| crystal | space group | theory | density of states at the Fermi level [per eV per atom] |
|---|---|---|---|
| Ca3In3SnBi2 | P-62m | r²SCAN+rVV10 | 0.44 |
| NaCl-type NdTe | - | r²SCAN+rVV10 | 0.55 |
| tetragonal Au₇GeSr₂ | P4̄m2 | r²SCAN | 0.32 |
| NiIrCuGa | F-43m | r²SCAN | 0.42 |